Q: What does r²SCAN give for an a-Al2O3 film with W(110) top and bottom electrodes and 6.2 × 10¹⁴ extra O atoms/cm² (interface #1) (remark: one small model of the interface; the same calculation in HSE06 failed its lab check)?
A: The oxide conduction band minimum relative to the Fermi level is 1.11 eV.

Task: estimate the r²SCAN+rVV10 result for the 180° domain wall on (10-10) in wurtzite Al0.750In0.250N (the zigzag inversion boundary IDB*, one random arrangement of 216 sites).
Answer: a-axis lattice constant of the single-domain state 3.207 angstrom and lattice parameter c of a single domain 5.162 angstrom

Task: estimate the r²SCAN+rVV10 result for Y-doped anatase TiO2 with 2 Y on the Ti sublattice and 2 Li at interstitial sites per 8 f.u. (lowest-energy config. found, stress = 0, SG P-1) (remark: not checked against measurements; the anatase cell is partly reconstructed).
Answer: normalized projection of the VBM onto O atoms 0.98 and fraction of Ti character at the bottom of the conduction band 0.96

Q: What does harmonic transition-state theory on RPBE//rev-vdW-DF2 give for the reaction H2* → 2 H* on Si-terminated HfSi(210) (axes b < c < a)?
A: The log10 of the forward rate constant in s⁻¹ at 200 °C is 6.7, the log10 of the forward rate constant in s⁻¹ at 300 °C is 7.7, the log10 of the forward rate constant in s⁻¹ at 400 °C is 8.4, the lg(k_rev/s⁻¹) at 300 °C, site-normalised, unit coverages is 8.2 and the base-10 logarithm of the reactive sticking coefficient at 300 °C is -5.6.

Task: estimate the HSE06 result for Al at a substitutional site complexed with the Cr interstitial in diamond cubic Si (space group No. 227) (charge +1, spin 2, about Cs symmetry, nucleus: Si with 3 Si at 2.34 to 2.39 Å, 1 Al at 2.47 Å and 1 Cr at 2.75 Å, 2.75 Å from the atom with the most spin) (remark: the isotropic part lacks core polarization).
Answer: weakest principal silicon-29 hyperfine coupling -1.52 MHz, ²⁹Si principal hyperfine coupling constant (intermediate in magnitude) -1.76 MHz and silicon-29 hyperfine interaction along the principal axis of strongest coupling -7.85 MHz

Q: What does r²SCAN give for a Zn atom (bonded to 4 O; 3.33 Å from the defect) at interstitial H (charge -1; as H on metal; nearest metals Zn at 1.7 Å, Zn at 1.8 Å, In at 2.2 Å, Zn at 3.3 Å and Zn at 3.3 Å) in amorphous In-Zn mixed oxide with a molar In-to-Zn ratio of 1:1 (remark: such values missed their lab check; a learned potential made the glass; usually not the lowest form at this charge; includes a lasting rearrangement of the glass)?
A: The C_Q (e²qQ/h) of ⁶⁷Zn is -23.9 MHz and the asymmetry parameter of the nuclear quadrupole interaction is 0.49.

Q: What does HSE06 ΔSCF on r²SCAN+rVV10 geometries give for an F atom (in F5Mo; bonded to Mo; F-Mo 1.88 Å; one of 4 alike) of reacted MoF6 (split into F5Mo (on N) and F (on Si)) on amorphous Si3N4 with 4.3 NH2 and 4.3 NH per nm² (coverage 0.86 per nm²) (remark: its lab check passed, but had no case like this; one small patch, and a learned potential made the glass; the surface is metastable, as it has a lower form; other products may be lower)?
A: The F 1s XPS binding energy referred to the vacuum level of the surface before adsorption and calibrated to a single measured peak is 688.76 eV.

Task: estimate the B3LYP-D4/C-PCM result for the intermediate in the aqueous oxidation of the Si-H bond of Si(OSiH3)(SiH3)2-H (a cluster model of silicon's native oxide) by peracetic acid (3 further explicit waters, etchant at 1 mol/L, multistep oxidation; at this point: adduct).
Answer: Si–H distance to the leaving group 1.491 angstrom

Task: estimate the r²SCAN result for an O atom (bonded to 2 In and 1 Zn; 2.77 Å from the defect) at an O vacancy holding one H (charge -1; as H on metal; the missing O was bonded to 3 In and 1 Ga; nearest metals Ga at 2.0 Å, In at 2.3 Å, In at 2.3 Å, In at 2.8 Å and Zn at 3.5 Å) in amorphous In-Ga-Zn oxide (In:Ga:Zn = 3:2:1) (remark: not checked against measurements; a learned potential made the glass; it may ionize in a larger cell; metals trap two of the electrons, and in HSE06 such forms are almost never as stable as charge +1; includes a lasting rearrangement of the glass; without the cell's charged background, about 0.2 eV higher per unit of positive charge; with the core hole its sign may differ).
Answer: O 1s BE shift (initial state only) vs. mean O BE of the defect-free film -0.25 eV and change in the atom's initial-state O 1s binding energy on introducing the defect 0.05 eV

Task: estimate the a mean-field microkinetic model on optB88-vdW//rev-vdW-DF2 (worse than guessing on published processes) result for thermal ALD of Ru on Ru(10-15) from Ru(tmm)(CO)3, then NH3 (doses: 10 Pa for 2 s then 100 Pa for 10 s, with 5 s purges, tmm: trimethylenemethane) (remark: this model missed its lab check; every site acts as a step edge in the model; the precursor already loosens a ligand as it lands; the model has no sink for the precursor's carbon, so any that stays limits growth; no growth of Ru, with solid C favoured; that may be false, as this functional puts deposition too far uphill).
Answer: net number of Ru atoms deposited per unit area per cycle at 100 °C 0.00 atoms/nm², net number of Ru atoms deposited per unit area per cycle at 200 °C 0.00 atoms/nm², net number of Ru atoms deposited per unit area per cycle at 300 °C 0.00 atoms/nm² and net number of Ru atoms deposited per unit area per cycle at 400 °C 0.017 atoms/nm²

Q: What does PBE0-D3(BJ)//ωB97X-D3(BJ) give for the gas-phase dissociative electron attachment e⁻ + SiMe(NHMe) → SiMe⁻ + NHMe (remark: not checked against measurements)?
A: The 0 K thermochemical limit for the reaction is 3.25 eV.

Task: estimate the HSE06 on r²SCAN+rVV10 geometries result for Er-doped tetragonal (P42/nmc) HfO2 with Er on 6.25% of cation sites and compensating vacancies on 1.56% of O sites (polar-phase (111) in-plane lattice, ε∥ = 0%, this phase in its lowest-energy epitaxial orientation, single quasirandom Hf30Er2O63 supercell) (remark: not checked against measurements; the tetragonal cell is distorted, and is tetragonal only on average; 4f levels left out).
Answer: computed bandgap energy (counting any defect levels) 6.2 eV

Task: estimate the RPBE//r²SCAN+rVV10 result for α-Al2O3(0001) (initially bare) after replacement of 5.1 O/nm² with 2 Br per O (1.37 nm² surface cell) (remark: a rebuilt layer, which a real surface needn't reach).
Answer: ΔE_vac vs. the unmodified surface (referenced to the potential deep in the slab) 3.12 eV

Task: estimate the BEEF-vdW on rescaled rev-vdW-DF2 geometries result for penetration of atomic fluorine into the silicon-terminated (111) surface of CoSi2 (2 F adatoms per cell (4.0 per nm²), the least tightly bound one going from its lowest-energy adsorbed state to its lowest-energy absorbed state up to 2.58 Å deep, the rest staying on the surface) (remark: not checked against measurements; the thin clean slab is slightly more stable with its upper planes slid).
Answer: overall activation energy (no ZPE) 4.52 eV

Q: What does r²SCAN give for a Ga atom (bonded to 4 O; 3.92 Å from the defect) at an O vacancy holding one H (charge -1; as H on metal; the missing O was bonded to 2 In and 2 Zn; nearest metals In at 2.0 Å, Zn at 2.0 Å, In at 2.5 Å, Zn at 2.8 Å and Ga at 3.6 Å) in InGaZnO4 in the amorphous state (remark: not checked against measurements; a learned potential made the glass; it may ionize in a larger cell; metals trap two of the electrons, and in HSE06 such forms are almost never as stable as charge +1; without the cell's charged background, about 0.2 eV higher per unit of positive charge; with the core hole its sign may differ)?
A: The Ga 1s BE shift (initial state only) vs. mean Ga BE of the defect-free film is -0.18 eV and the change in the atom's initial-state Ga 1s binding energy on introducing the defect is -0.02 eV.

Q: What does LAK give for Pt2Al (space group Pmma) (r2SCAN structure, axes b < c < a)?
A: The G/A (ballistic) across (111) is 0.155 ×10¹⁵ S/m².

Task: estimate the HSE06 result for a substitutional Pd impurity at the Hf site in monoclinic HfO2 (space group No. 14) (M_tot = 1 μ_B at q = -1, M_tot = 0 μ_B at q = -2, metastable state at q = -1) (remark: the carrier changes its orbital on the way; the host also self-traps holes; from an extrapolated curve; such barriers missed their lab check, and real ones can be far lower).
Answer: ΔEb for hole capture, q = -2 (classical, from potential energy curves along the configuration coordinate) 0.21 eV

Q: What does PBE0-D3(BJ) on r²SCAN+rVV10 geometries give for the reaction Si-C + HCl → Si-Cl + H-C of one molecule with one Si-C bond in Si32C16O48H32 model of organosilicate glass (SiCOH) in which one bridge in four is CH2 (attack at the Si of one SiO3C1 unit, 1.84 Å bond taken as typical, leaving C attached to 2 H and 2 Si at 105°, 106° and 132° to this bond) (remark: the glass is a bond-switching model)?
A: The computed band gap at Γ of the host cell before the molecule is added is 7.17 eV, the computed Γ–Γ gap of the periodic cell at the reactant-complex geometry is 7.19 eV, the computed band gap Eg at Γ for the transition structure is 6.15 eV and the computed band gap Eg of the simulation cell (Γ point, product) is 7.03 eV.

Q: What does LAK on r²SCAN geometries give for Mg-substituted GaAs (F-43m, 1.56% Mg occupancy on the Ga site, 3.4×10²⁰ cm⁻³) (periodic dopants in charge state q = 0, undoped lattice parameters from r2SCAN, w/o SOC) (remark: the same calculation in HSE06 missed its lab check)?
A: The doping-induced increase in optical bandgap is 0.270 eV, the hole optical mass is 0.427 mₑ and the bare free-carrier plasmon energy is 1.05 eV.

Task: estimate the ωB97M-V/SMD//B3LYP-D4 with 12 explicit outer waters result for the reaction [Ce(HSO4)(H2O)7]²⁺ ⇌ [Ce(SO4)(H2O)7]⁺ + H⁺ in aqueous solution (ligand, in any protonation state: sulfate) (remark: this method missed its lab check; the method's mean absolute error on like measurements is 1.6 log units).
Answer: pK_a at 25 °C -1.8 and standard molar Gibbs energy of reaction at 25 °C -10.4 kJ mol⁻¹

Task: estimate the r²SCAN+rVV10 result for a full inhibitor layer of thiophene (bound by thiophene → C4H3S* + ½ H2) on pristine TiN(100) (1.78 nm² periodic slab, molecular surface concentration 3.9 nm⁻²) (remark: its electronic state is in doubt; this layer may not form).
Answer: Φ 3.71 eV

Task: estimate the r²SCAN-D4//ωB97X-D3(BJ) result for the product complex of the gas-phase reaction MoCl5 + Si(OCH3)(OSiH3)3 → Mo(OSi(OSiH3)3)Cl4 + CH3Cl (doublet; second reactant: a molecular model of a methoxy group; surface modeled: silica) (remark: not checked against measurements).
Answer: ΔH(298 K) relative to separated reactants -87.6 kJ mol⁻¹

Task: estimate the transition-state theory on ωB97M-V//r²SCAN+rVV10 (no better than guessing on published processes) result for the initial uptake of SiH2Cl2 with no inhibitor on Ge(100)-(2×1), with one H on each dimer atom versus amorphous Al2O3 with 7.2 OH per nm² (precursor at 10 Pa) (remark: r2SCAN+rVV10 missed its lab check on sticking probabilities; first steps on ideal surfaces, not a film's selectivity; one patch of a glass that a learned potential made; the limits are for a further step that takes 1 s or no time; the slab has a lower form; this approach missed its lab check on selectivity; uptake on Al2O3 may be too high).
Answer: log10 relative uptake rate (H-terminated Ge vs. Al2O3, 400 °C, lower limit) -15.4, log10 relative uptake rate (H-terminated Ge vs. Al2O3, 500 °C, lower limit) -13.7, log10 relative uptake rate (H-terminated Ge vs. Al2O3, 600 °C, lower limit) -12.3, upper limit at 400 °C of log10(uptake rate on H-terminated Ge / uptake rate on Al2O3) -12.7, upper limit at 500 °C of log10(uptake rate on H-terminated Ge / uptake rate on Al2O3) -11.4 and upper limit at 600 °C of log10(uptake rate on H-terminated Ge / uptake rate on Al2O3) -10.3

Q: What does B2GP-PLYP-D3(BJ)//ωB97X-D3(BJ) give for the gas-phase dissociative ionization e⁻ + RhCp(CO)(NCMe) → RhCp(NCMe) + CO⁺ + 2 e⁻ (NCMe: acetonitrile) (remark: not checked against measurements)?
A: The 0 K thermochemical limit for the reaction is 16.60 eV.